Computed values

- orthorhombic O5V2 in Pmmn, (100) in-plane biaxial strain of -1.5%: SevenNet-0 (machine-learned potential) (remark: doubtful: it relaxed to a cell whose proportions differ from the given one's by over 8%) energy relative to the unstrained cell 1.199 meV/atom, mean in-plane stress, positive in tension -0.910 GPa
- Cu10Hg2S13Sb4 in I-42m, (001) in-plane biaxial strain of -2%: SevenNet-l3i5+D3(BJ) (machine-learned potential) energy relative to the unstrained cell 2.823 meV/atom, mean in-plane stress, positive in tension -1.175 GPa
- MgAl3 intermetallic in Cmmm, (001) in-plane biaxial strain of +3%: PBE (remark: doubtful) energy relative to the unstrained cell 8.344 meV/atom
- CGe2Si2Sn in Imm2, (001) in-plane biaxial strain of +2%: PBEsol energy relative to the unstrained cell 6.355 meV/atom, mean in-plane stress, positive in tension 2.620 GPa
- tausonite (O3SrTi), +0.8% uniaxial deformation along [111]: PET-OMAD-S (machine-learned potential) energy relative to the unstrained cell 0.632 meV/atom, uniaxial stress, positive in tension 2.147 GPa
- indium gallium aluminum antimonide In2GaAlSb4 in P3m1, (0001) in-plane biaxial strain of +2.4%: PET-MAD-S 1.6 (machine-learned potential) energy relative to the unstrained cell 11.40 meV/atom, mean in-plane stress, positive in tension 2.293 GPa
- TiCo2Al2 intermetallic in I4/mmm, ε_biax = +2% in the (001) plane, all other strains zero: PET-OMat-S (machine-learned potential) energy relative to the unstrained cell 8.757 meV/atom, mean in-plane stress, positive in tension 5.062 GPa
- Pd2Cu3 in P4/mmm, +3.38% shear strain between [110] and [001]: EAM (force field) energy relative to the unstrained cell 3.286 meV/atom, shear stress 2.316 GPa